Calculated properties

Crystal; Symmetry; Case; Method; Energy relative to the unstrained cell [meV/atom]; Uniaxial stress, positive in tension [GPa]
PbSe2; I4/mcm; +1.5% uniaxial strain along [100]; GFN1-xTB (tight binding); 1.433; 1.368